{"formula": "EuSb₂O₄I", "sg": "P4/mmm, No. 123", "xc": "PBEsol", "lowest zone-centre optic mode frequency (negative when imaginary) [cm^-1]": 60.94}
{"formula": "In2Al4P3As3", "sg": "P3m1", "case": "on the lattice of Ga2Al4P3As3", "xc": "r²SCAN", "theoretical energy gap [eV]": 1.66}
{"formula": "LiCd₂GaSe₄", "sg": "I4̄, No. 82", "xc": "PET-OMat-S (machine-learned potential)", "heat of formation [eV per atom]": -0.77}
{"formula": "Ti₃S₂Se₄", "sg": "P3̄m1, No. 164", "case": "on the lattice of Ge3S2Se4", "xc": "r²SCAN+rVV10", "D(E) averaged from about 0.2 eV below to about 0.2 eV above EF [states/eV per atom]": 0.231}